DFT results

## 2H-Ge, antimony substitutional (Sb$_{\mathrm{Ge}}$), biaxial ε$_∥$ = +1.5% on (0001), 2.78% Sb
DFT (PBEsol) results
lattice constant a: 4.068 Å
lattice constant c: 6.612 Å
mean distance from the doped site to its 4 nearest neighbours: 2.659 Å
change in volume per atom: 0.637 %